First-principles data

DFT-r2SCAN run on B7 Be1 P8 (F-43m) finished: magnetic moment = 0.0 μB per atom
r2SCAN+rVV10 run on Al3 Cu1 P2 Se2 (P-4m2) finished: density = 3.63 g/cm³, energy above competing phases = 6 meV/atom, cohesive energy = 4.21 eV/atom
DFT-r2SCAN run on Cu3 Si2 (R-3m) finished: formation energy = 0.1 eV per atom
DFT-HSE06 run on Al1 Cu1 Hg2 S4 (I-4) finished: complexity factor of the electrons in HSE06 = 0.9, electron mass in HSE06, in the lightest direction = 0.16 mₑ, electron mass in HSE06, in the heaviest direction = 0.19 mₑ, least vertical distance from the electrons' band to the next, near its edge, in HSE06 = 1.81 eV, assured complexity factor of the electrons in HSE06 = 0.9, assured density-of-states mass of the electrons in HSE06 = 0.16 mₑ